With r²SCAN, we obtain for an O atom (of a hydroxyl; neighbours Ga at 1.87 Å (which has 4 O), Ga at 1.96 Å (3 O); H at 0.969 Å; 0.97 Å from the defect) at an O vacancy holding two H (charge +2; as one H on metal and a hydroxyl; the missing O was bonded to 2 Ga and 1 Zn; nearest metals Ga at 1.8 Å, Ga at 1.9 Å, Zn at 3.2 Å, Ga at 3.4 Å and Ga at 3.5 Å) in non-crystalline Ga-Zn oxide of metal composition Ga:Zn = 2:1 (remark: not checked against measurements; a learned potential made the glass; without the cell's charged background, about 0.2 eV higher per unit of positive charge; with the core hole its sign may differ) an O 1s binding energy shift without final-state effects, relative to the O average in the defect-free film of 1.13 eV and an initial-state O 1s core-level binding energy shift relative to the same atom in the defect-free structure of 1.44 eV. With r²SCAN, we obtain for an O atom (bonded to 3 In and 1 Ga; 2.85 Å from the defect) at an O vacancy holding one H (charge +1; as H on metal; the missing O was bonded to 3 In; nearest metals In at 2.2 Å, In at 2.5 Å, In at 2.6 Å, In at 2.8 Å and Ga at 3.0 Å) in non-crystalline In-Ga oxide of metal composition In:Ga = 3:1 (remark: not checked against measurements; a learned potential made the glass; without the cell's charged background, about 0.2 eV higher per unit of positive charge; with the core hole its sign may differ) an O 1s binding energy shift without final-state effects, relative to the O average in the defect-free film of 0.04 eV and an initial-state O 1s core-level binding energy shift relative to the same atom in the defect-free structure of 0.01 eV. Calculations on an O atom (bonded to 3 Ga; 2.92 Å from the defect) at an O vacancy (charge 0; the missing O was bonded to 3 Ga; nearest metals Ga at 1.5 Å, Ga at 1.8 Å, Ga at 2.4 Å, Ga at 2.9 Å and In at 3.6 Å) in amorphous In-Ga oxide (In:Ga = 1:5) with r²SCAN (remark: not checked against measurements; a learned potential made the glass; with the core hole its sign may differ) yield an O 1s binding energy shift without final-state effects, relative to the O average in the defect-free film of 0.59 eV and an initial-state O 1s core-level binding energy shift relative to the same atom in the defect-free structure of 0.10 eV. Calculations on an O atom (of a hydroxyl; neighbours Ga at 2.07 Å (which has 5 O), In at 2.12 Å (4 O); H at 0.979 Å; 0.98 Å from the defect) at interstitial H (charge +1; as a hydroxyl; nearest metals Ga at 2.5 Å, In at 2.6 Å, In at 2.7 Å, Ga at 2.9 Å and Zn at 3.0 Å) in amorphous 1:1:2 indium-gallium-zinc oxide with r²SCAN (remark: not checked against measurements; a learned potential made the glass; without the cell's charged background, about 0.2 eV higher per unit of positive charge; with the core hole its sign may differ) yield an O 1s binding energy shift without final-state effects, relative to the O average in the defect-free film of 0.81 eV and an initial-state O 1s core-level binding energy shift relative to the same atom in the defect-free structure of 1.07 eV. Calculations on an O atom (bonded to 2 In and 1 Ga; to 3 In and 1 Ga without the defect; 3.26 Å from the defect) at an O vacancy holding one H (charge -1; as H on metal; the missing O was bonded to 4 In; nearest metals In at 2.0 Å, In at 2.2 Å, In at 2.4 Å, In at 2.6 Å and Ga at 3.4 Å) in amorphous In-Ga oxide (In:Ga = 2:1) with r²SCAN (remark: not checked against measurements; a learned potential made the glass; it may ionize in a larger cell; metals trap two of the electrons, and in HSE06 such forms are almost never as stable as charge +1; includes a lasting rearrangement of the glass; without the cell's charged background, about 0.2 eV higher per unit of positive charge; with the core hole its sign may differ) yield an O 1s binding energy shift without final-state effects, relative to the O average in the defect-free film of -0.43 eV and an initial-state O 1s core-level binding energy shift relative to the same atom in the defect-free structure of -0.47 eV. With r²SCAN, we obtain for an O atom (bonded to 3 Ga; 2.38 Å from the defect) at interstitial H (charge -1; as H on metal; nearest metals Ga at 1.7 Å, Ga at 1.9 Å, Ga at 2.7 Å, Ga at 3.3 Å and Ga at 3.4 Å) in amorphous Ga-Zn oxide (Ga:Zn = 5:1) (remark: not checked against measurements; a learned potential made the glass; usually not the lowest form at this charge; without the cell's charged background, about 0.2 eV higher per unit of positive charge; with the core hole its sign may differ) an O 1s binding energy shift without final-state effects, relative to the O average in the defect-free film of 0.23 eV and an initial-state O 1s core-level binding energy shift relative to the same atom in the defect-free structure of -0.58 eV. Calculations on an O atom (bonded to 1 In and 2 Ga; 3.40 Å from the defect) at an O vacancy holding one H (charge +1; as H on metal; the missing O was bonded to 2 Ga and 1 Zn; nearest metals Zn at 1.6 Å, Ga at 1.7 Å, Ga at 3.1 Å, Ga at 3.1 Å and Ga at 3.3 Å) in amorphous 1:4:1 indium-gallium-zinc oxide with r²SCAN (remark: not checked against measurements; a learned potential made the glass; without the cell's charged background, about 0.2 eV higher per unit of positive charge; with the core hole its sign may differ) yield an O 1s binding energy shift without final-state effects, relative to the O average in the defect-free film of -0.10 eV and an initial-state O 1s core-level binding energy shift relative to the same atom in the defect-free structure of -0.71 eV. Calculations on an O atom (bonded to 2 Ga and 1 Zn; 2.71 Å from the defect) at interstitial H (charge -1; as H on metal; nearest metals Ga at 1.8 Å, In at 1.9 Å, Ga at 3.1 Å, Ga at 3.3 Å and Ga at 3.3 Å) in amorphous 1:3:2 indium-gallium-zinc oxide with r²SCAN (remark: not checked against measurements; a learned potential made the glass; usually not the lowest form at this charge; includes a lasting rearrangement of the glass; without the cell's charged background, about 0.2 eV higher per unit of positive charge; with the core hole its sign may differ) yield an O 1s binding energy shift without final-state effects, relative to the O average in the defect-free film of 0.04 eV and an initial-state O 1s core-level binding energy shift relative to the same atom in the defect-free structure of -0.10 eV.